Simulation summary

At the LDA level, AgHg2InSe2S2 (space group Cm) shows an ω_max(Γ) of the simulation cell of 289.4 cm^-1.
At the LDA level, SSe5Sn2Te (space group Cm) shows an ω_max(Γ) of the simulation cell of 271.6 cm^-1.